Simulation summary

formula & symmetry & case & theory & remark & result & experiment \\
\hline
Ba2InAlTe5 & No. 36 & - & r2SCAN+rVV10 & - & square root of the a-axis mean-square displacement of Al at 298 K 0.110 Å; rms vibrational amplitude of Al in the b direction at 298 K 0.127 Å; rms thermal displacement of Al atoms parallel to c at 298 K 0.116 Å; square root of the a-axis mean-square displacement of Te at 298 K 0.123 Å; rms vibrational amplitude of Te in the b direction at 298 K 0.126 Å; rms thermal displacement of Te atoms parallel to c at 298 K 0.120 Å & - \\
ordered HgTe0.5Se0.5 & No. 122 & - & r2SCAN+rVV10 & - & Hg-site V_zz -1.65 ×10²¹ V/m²; EFG asymmetry parameter η at the Hg site 0.51; modulus of the mercury nuclear quadrupole coupling e²Qq/h 15.5 MHz; Hg NQR frequency ν_NQR (highest line) 8.06 MHz & - \\
K2CoTe3O12 & R-3m & - & r²SCAN & - & ⟨V_Bader⟩(K) 21.7 Å³; ⟨V_Bader⟩(Co) 6.6 Å³; ⟨V_Bader⟩(Te) 8.5 Å³; ⟨V_Bader⟩(O) 14.1 Å³ & - \\
HfZr2NiIr2Al3 & Amm2 & - & r²SCAN & - & Ir-site V_zz 43.3 ×10²¹ V/m²; EFG asymmetry parameter η at the Ir site 0.04; modulus of the iridium nuclear quadrupole coupling e²Qq/h 855 MHz; Ir NQR frequency ν_NQR (highest line) 428 MHz & - \\
AgMnO4 & No. 14 & O vacancy defect (Vac_{O}), site 4e at 0.2 0.65 0.09 & r2SCAN with HSE06 band edges & - & number of unpaired spins in charge state 0 2 & - \\
NiInGaF6 & No. 149 & - & r2SCAN+U & - & rms thermal displacement of Ni atoms parallel to c at 298 K 0.135 Å; root-mean-square displacement of nickel perpendicular to the c axis at 298 K 0.100 Å; rms thermal displacement of In atoms parallel to c at 298 K 0.179 Å; root-mean-square displacement of indium perpendicular to the c axis at 298 K 0.175 Å; rms thermal displacement of Ga atoms parallel to c at 298 K 0.131 Å; root-mean-square displacement of gallium perpendicular to the c axis at 298 K 0.099 Å & - \\
MoCrCo & No. 74 & - & r²SCAN & - & Θ_CW -100 K & - \\
CuIrF6 & No. 2 & - & r2SCAN+U & - & modulus of the iridium nuclear quadrupole coupling e²Qq/h 669 MHz; Ir NQR frequency ν_NQR (highest line) 338 MHz & - \\
Mg2InSbN4 & No. 31 & W substituting for Sb (W_{Sb}), in equilibrium with the phases into which the crystal would decompose & r2SCAN with HSE06 band edges & further charges may be stable & defect formation energy ΔH_D,q (q = +1, E_F = E_V) -1.18 eV; defect formation energy ΔH_D,q (q = 0, E_F = E_V) 1.03 eV & - \\
Rb3Mn2Br7 & No. 139 & - & r2SCAN with spin–orbit coupling & - & orbital moment per Mn atom (M ∥ c) 0.013 μ_B; μ_orb of Mn (spins ∥ [1 −1 0]) 0.014 μ_B & - \\
La4P2Se & No. 166 & - & r2SCAN+rVV10 & - & magnetization M 0.00 Bohr magnetons per atom & - \\
K2PaNpSe4 & No. 10 & - & r2SCAN+rVV10 & - & occupation n_3p per K atom 6.0; K 3p-band center vs. E_F (occupied states) -15.30 eV; occupation n_6d per Pa atom 2.4; occupation n_5f per Pa atom 1.8; Pa 5f-band center vs. E_F (occupied states) -1.05 eV; occupation n_6d per Np atom 2.0 & - \\
tin disulfide/bismuth tellurobromide heterobilayer & - & - & r2SCAN+rVV10 & - & interface dipole potential step 0.012 eV & - \\
SrMnGa2Ge & No. 123 & - & r2SCAN with spin–orbit coupling & - & MCA constant 0.071 MJ/m³; magnetic anisotropy ΔE 0.047 meV per magnetic atom & - \\
tavorite V(PO4)F & - & - & r2SCAN+U & - & square root of the a-axis mean-square displacement of O at 298 K 0.090 Å; rms vibrational amplitude of O in the b direction at 298 K 0.087 Å; rms thermal displacement of O atoms parallel to c at 298 K 0.090 Å; square root of the a-axis mean-square displacement of F at 298 K 0.105 Å; rms vibrational amplitude of F in the b direction at 298 K 0.101 Å; rms thermal displacement of F atoms parallel to c at 298 K 0.104 Å & - \\
Ba2YAlS5 & No. 36 & - & r2SCAN+rVV10 and r2SCAN & - & polaron mass for holes 2.5 m_0 & - \\
monolayer tungsten disulfide/silver(110) & - & - & r2SCAN+rVV10 & - & E_vac(with sheet) − E_vac(without sheet) 0.048 eV & - \\
Ir3Se8 & No. 148 & - & r²SCAN & - & minimum unscreened ħω_p over polarizations 1.12 eV; energy of the lowest-lying plasmon 22.09 eV; hyperbolic spectral bandwidth Δ(ħω) 0.20 eV & - \\
Ta2O5 & Pmmn & - & r²SCAN & - & one-dimensional r.m.s. amplitude of vibration of tantalum atoms at 0 K 0.026 Å; one-dimensional r.m.s. amplitude of vibration of oxygen atoms at 0 K 0.059 Å & - \\
Y3AgAu2In3 & P-62m & 197Au Mössbauer spectrum & r²SCAN & - & Au quadrupole splitting 1.67 mm/s; Au-site V_zz 15.8 ×10²¹ V/m²; EFG asymmetry parameter η at the Au site 0.00 & - \\
Fd-3m Si(110) on P3221 SiO2(10-10) & - & - & r2SCAN+rVV10 with HSE06 band edges & - & hole barrier from Si into SiO2 4.18 eV; electron barrier from SiO2 into Si -2.57 eV & the interface of Si with SiO2 (amorphous): conduction band offset 3.25 eV (SiO2's edge is the higher, film, barrier from low-resistivity Si electrode to thermally grown oxide); the interface of SiO2 with Si: valence band offset 4.9 eV (in size, no intralayer, synchrotron photoemission) \\
BaSi7P10 & No. 1 & - & r²SCAN & - & one-dimensional r.m.s. amplitude of vibration of barium atoms at 0 K 0.045 Å; one-dimensional r.m.s. amplitude of vibration of silicon atoms at 0 K 0.049 Å; one-dimensional r.m.s. amplitude of vibration of phosphorus atoms at 0 K 0.050 Å & - \\
clinoenstatite-type MgGeO3 & - & neutral Ge vacancy defect (Vac_{Ge}), Ge-rich & r²SCAN & - & E_f 8.93 eV & - \\
Ca5Ge2P & No. 140 & - & r²SCAN & - & volume 26.0 Å³/atom & - \\